crystal & symmetry & system & functional & defect bond length d_Li-O (shortest) [Å] & total spin magnetic moment [μ_B] \\
\hline
wurtzite ZnO & P63mc & Cu on Zn's site next to interstitial Li, charge +1, C1 symmetry & DFT (r2SCAN) & 1.876 & 1 \\